First-principles data

Crystal, Symmetry, System, Theory, Remark, Result
CrW₂NbN₂, P4mm, -, PBEsol, -, average volume per atom 11 Å³ per atom
ordered Cd₀.₇₅Hg₀.₂₅Te, Pmm2, "V_{Te}⁰ (next to 2 Cd and 2 Hg), 32-atom supercell", HSE06, -, average outward movement of the atoms coordinating the defect site -0.064 Å; maximum host-atom displacement Δr_max 0.943 Å
RhIr₂Cr, I4/mmm, "V_{Ir}⁰, 32-atom supercell, elemental reference states", SevenNet-0 (machine-learned potential), -, energy of formation 2.0 eV
VWS₄, P3̄m1, "As_{S} (site 1 of 4), 1 in every 24 substituted", HSE06+D3(BJ), -, total magnetization of the cell 5.147 μB; maximum local spin moment 1.148 μB
CrWV₃, C2/m, -, HISS, -, calculated VBM–CBM gap 0.0 eV
L12 Ni₃Pt, -, "Ga_{Pt}, 1 in every 8 substituted", v2-sregTM, -, density of states N(E) averaged over approximately EF ± 0.4 eV 1.200 states/eV per atom; spin polarization near the Fermi level -57.96 %; total magnetization of the cell 18.36 μB; maximum local spin moment 0.730 μB
Ti₃Ta₅C₈, C222, "V_{Ti}⁰ (site 2 of 2), 32-atom supercell", HSE06, -, density of states N(E) averaged over approximately EF ± 0.4 eV 0.192 states/eV per atom
Pb₁₂S₁₀TeSe, C2/m, -, PET-OMAD-S (machine-learned potential), -, GH 23.75 GPa; Young's modulus (Voigt–Reuss–Hill average) 61.76 GPa; Γ-point frequency of the computational cell's topmost phonon branch 207.6 1/cm; mixing energy relative to Pb₆S₅Te and Pb₆S₅Se in the C2/m structure 0.328 meV per atom; Poisson's ratio (Hill) 0.300; aggregate compressional wave velocity VP 3.255 km/s
Na2AgCl3, Immm, -, PET-MAD-S 1.6 (machine-learned potential), -, formation energy from the elements -1.6 eV/atom
PbCd3S4, Cm, -, HSE06, -, calculated lowest direct bandgap 2.773 eV
Zr₅Sb₃P, P6₃/mcm, "V_{P}⁰, 36-atom supercell", PBEsol, -, density of states N(E) averaged over approximately EF ± 0.4 eV 0.553 states/eV per atom
NiCo₆Fe₂Y₃, C2/m, "V_{Y}⁰ (16-fold site), 36-atom supercell, elemental reference states", r²SCAN+rVV10, doubtful: it includes the strain energy of another functional's geometry, energy of formation 1.9 eV
Ga₂Rh₃Mn, P3̄m1, -, PBEsol, -, elastic tensor component C13 138.7 GPa; elastic tensor component C33 354.5 GPa; elastic tensor component C44 86.53 GPa; maximum local spin moment 3.627 μB; Poisson's ratio (Hill) 0.308; aggregate compressional wave velocity VP 5.676 km/s
SnMgSi₂O₆, R3, -, PBEsol+D3(BJ), doubtful: it includes the strain energy of another functional's geometry, formation energy from the elements -2.4 eV/atom
Cu₂Ag, -, "(11-20) film, approximately 8 Å thick, {211} in cubic notation, with rhodium replacing the outermost silver", PBEsol, -, ⟨dNN⟩ 2.523 Å; vertical distance between the top and bottom atoms 7.277 Å; distance from a substituent to the closest unsubstituted atom of the slab 2.482 Å
Cd₃Mg₂Se₃Te₂, R3m, -, PBEsol, -, average volume per atom 30 Å³ per atom
Bi₆O₈S, R3̄, -, MACE-MPA-0 (machine-learned potential), -, formation energy from the elements -1.3 eV/atom
HgTl2SnI4, C2/m, "(010) surface, 9.3 Å film", HSE12s, doubtful: it includes the strain energy of another functional's geometry, γ_surf 0.1 J/m^2
MnSe, P6₃mc, "(101̄0) face, slab thickness = 3.6 Å", HSE06, not the ground state, conduction band minimum below the vacuum level 2.9 eV
Co4SiGe3, Cm, -, LDA, -, calculated VBM–CBM gap 0.0 eV
1T-TaS₂, -, "Ga_{Ta}, 1 in every 9 substituted", HSE06+D3(BJ), -, density of states N(E) averaged over approximately EF ± 0.4 eV 0.321 states/eV per atom
D022 Al₃Ti, -, "Ag_{Ti}, 1 in every 16 substituted", r²SCAN, -, substitution energy E_sub 2.2 eV
Tl₂CuAgCl₆, I4/mmm, "V_{Cl}⁰ (site 2 of 2), 30-atom supercell, elemental reference states", r²SCAN+SOC, doubtful: it includes the strain energy of another functional's geometry, energy of formation 1.2 eV
In2SbSe, P4/mmm, -, PBEsol, -, formation energy from the elements -0.3 eV/atom